When Sn on the Al site at the Σ3 (112)[1-10] symmetric tilt grain boundary of CsCl-type NiAl (1.24 solute atoms per nm²) is calculated with RPBE (remark: not checked against measurements), the E_seg at the most stable site vs. the same site type in bulk NiAl (negative if bound) is -0.31 eV.